DFT results

| crystal | symmetry | theory | result |
|---|---|---|---|
| VCrIr6 intermetallic | P-6m2, No. 187 | r2SCAN | g(E_F) 0.57 per eV per atom |
| titanium molybdenum cobalt phosphide (TiMo2CoP4) | P-3m1, No. 164 | r2SCAN | Mo NQCC (absolute value) 2.70 MHz; highest ν_NQR(Mo) 0.809 MHz; zz component of the Co electric-field-gradient tensor in its principal axis system 0.18 ×10²¹ V/m²; quadrupole asymmetry parameter for cobalt 0.00; Co NQCC (absolute value) 1.78 MHz; highest ν_NQR(Co) 0.381 MHz |
| CaAgSeI | R-3m, No. 166 | r2SCAN+rVV10 | zz component of the Ag electric-field-gradient tensor in its principal axis system -1.20 ×10²¹ V/m²; quadrupole asymmetry parameter for silver 0.00; zz component of the Ca electric-field-gradient tensor in its principal axis system 0.26 ×10²¹ V/m²; quadrupole asymmetry parameter for calcium 0.00; Ca NQCC (absolute value) 0.254 MHz; highest ν_NQR(Ca) 0.055 MHz |
| SrCoZnP | P4/nmm | r2SCAN+rVV10 | occupation n_3d per Co atom 8.0; cobalt 3d band centre (filled states only, Fermi level at zero) -2.33 eV; occupation n_3d per Zn atom 10; zinc 3d band centre (filled states only, Fermi level at zero) -7.32 eV; occupation n_3p per P atom 4.1; phosphorus 3p band centre (filled states only, Fermi level at zero) -4.38 eV |